Within MACE-MPA-0+D3(BJ) (machine-learned potential), a (0 0 1)-oriented ordered Ge0.5Si0.5O2 surface (P2_1/c, No. 14) (9.4 Å thick) is found to have a surface energy σ of 2.01 J m⁻².

The (0 0 1) facet of argutite (germania) (8.7 Å thick) was studied in SevenNet-l3i5 (machine-learned potential), where its surface energy σ equals 1.80 J m⁻².

Within WC, a (1 0 0)-oriented Co2 Ni1 Si6 surface (I4/mmm, No. 139) (5.6 Å thick) (remark: doubtful: it includes the strain energy of another functional's geometry) is found to have a surface energy σ of 1.94 J m⁻².

Within DFT (LDA), a (1 1 0)-oriented Ge1 Te4 Zr1 surface (Cmc2_1, No. 36) (3.8 Å thick) (remark: doubtful: it includes the strain energy of another functional's geometry) is found to have a surface energy σ of 0.54 J m⁻².

a (1 1 0)-oriented CsCl-type MgRh surface (11.0 Å thick) was studied in MACE-MPA-0 (machine-learned potential), where its surface energy σ equals 1.48 J m⁻².

Within DFT (PBEsol), the (010) surface of TaNbP2 (Pc) (14.1 Å film) is found to have a surface energy σ of 2.62 J m⁻².

a (1 0 0)-oriented Ba1 Cs1 I3 surface (Pnma, No. 62) (9.1 Å thick) was studied in PET-OMat-S (machine-learned potential), where its surface energy σ equals 0.08 J m⁻².

Within revTPSS, a (1 1 0)-oriented CsCl-type TiZn surface (10.9 Å thick) (remark: doubtful: it includes the strain energy of another functional's geometry) is found to have a surface energy σ of 2.24 J m⁻².

Within LAK, a (10-10)-oriented magnesium telluride surface (P6_3mc, No. 186) (7.9 Å thick) (remark: doubtful: it includes the strain energy of another functional's geometry) is found to have a surface energy σ of 0.48 J m⁻².

Within DFT (PBE), a (11-20)-oriented Lu1 Ni2 Sb2 Sc1 surface (R3m, No. 160) (4.3 Å thick) (remark: doubtful: it includes the strain energy of another functional's geometry) is found to have a surface energy σ of 1.24 J m⁻².

a (1 1 0)-oriented Ir1 Ru1 Si2 surface (P4/mmm, No. 123) (19.0 Å thick) was studied in PET-OMAD-S (machine-learned potential), where its surface energy σ equals 0.95 J m⁻².

a (10-10)-oriented 2H-gallium arsenide surface (3.4 Å thick) was studied in CHGNet 0.3.0 (machine-learned potential), where its surface energy σ equals 0.26 J m⁻². Experimentally, GaAs (F-43m) has a surface energy of 0.73 J/m² (single crystal, (110) face, indentation bend fracture).

Within PET-OMat-S (machine-learned potential), a (1 0 0)-oriented orthorhombic magnesium germanium nitride surface (Pna2_1, No. 33) (13.7 Å thick) is found to have a surface energy σ of 1.60 J m⁻².

Within WC, a (11-20)-oriented Br1 K1 O3 surface (R3m, No. 160) (11.8 Å thick) (remark: doubtful: it includes the strain energy of another functional's geometry) is found to have a surface energy σ of 0.14 J m⁻².

a (11-20)-oriented Ga1 In2 N4 Sc1 surface (R-3m, No. 166) (6.4 Å thick) was studied in DFT (LDA) (remark: doubtful: it includes the strain energy of another functional's geometry), where its surface energy σ equals 1.89 J m⁻².

Within SevenNet-0 (machine-learned potential), a (1 1 0)-oriented thortveitite-type indium germanate surface (C2/m, No. 12) (5.3 Å thick) is found to have a surface energy σ of 0.79 J m⁻².